Simulation summary

TiCoSi (titanium cobalt silicide) (P2$_{1}$/m, #11), (010) surface plane, thickness t = 7.3 Å by LDA → E$_{vac}$ − E$_{F}$ 4.72 eV
AuCu2NiSn2 (C2/m), (100) surface, 13.0 Å film by WC → E$_{vac}$ − E$_{F}$ 4.46 eV
Mg$_{4}$PtPdGe$_{2}$ (magnesium platinum palladium germanide), (11-20)-oriented film, t ≈ 9 Å, outermost Mg atoms replaced with Zn by PBEsol → E$_{vac}$ − E$_{F}$ 4.64 eV
Zr$_{2}$AuC (zirconium gold carbide) (Cmcm, #63), (001) surface plane, thickness t = 9.3 Å by r2SCAN+SOC → E$_{vac}$ − E$_{F}$ 3.79 eV
ordered IrIn$_{0.2}$Ga$_{0.8}$ (101) (P4/mmm, #123), thickness t = 11.8 Å by r2SCAN → E$_{vac}$ − E$_{F}$ 4.28 eV
NbNi2 (P63/mmc), (10-10) surface, 8.2 Å film by HSE03 → E$_{vac}$ − E$_{F}$ 4.18 eV
Y-Sc-Au-Ga compound YScAu$_{2}$Ga$_{2}$ (P-3m1, #164), (11-20) surface plane, thickness t = 6.6 Å by HISS → E$_{vac}$ − E$_{F}$ 4.45 eV
YPd2Si (Pnma), (100) surface, 10.9 Å film by PBEsol → E$_{vac}$ − E$_{F}$ 4.54 eV
YPdAs (yttrium palladium arsenide), (100)-oriented film, thickness ≈ 14 Å, indices referred to the ordered cell, Tb substituted for the outermost Y by PBEsol → E$_{vac}$ − E$_{F}$ 2.36 eV
ZrSnSe$_{4}$ (zirconium tin selenide) (P2/m, #10), free-standing 2D crystal, 1-layer-thick film by rev-vdW-DF2 → E$_{vac}$ − E$_{F}$ 6.05 eV
Ru-Ni compound RuNi$_{8}$ (I4/mmm, #139), (100) surface plane, thickness t = 11.2 Å by PBEsol → E$_{vac}$ − E$_{F}$ 4.79 eV
NiVO$_{4}$ (nickel vanadium oxide) (C2/m, #12), (001) surface plane, thickness t = 12.0 Å by r2SCAN+rVV10 → E$_{vac}$ − E$_{F}$ 6.86 eV